AlO2Tl (Fd-3m); DFT-HSE06; calculated band gap: 3.4 eV
F8GaLi5 (Cmmm); DFT-HSE06; calculated band gap: 9.3 eV
cryolite-type F6K3Y (P2_1/c); DFT-HSE06; calculated band gap: 8.8 eV
Se2Ta3 (I4/mmm); r2SCAN+rVV10; calculated band gap: 0.0 eV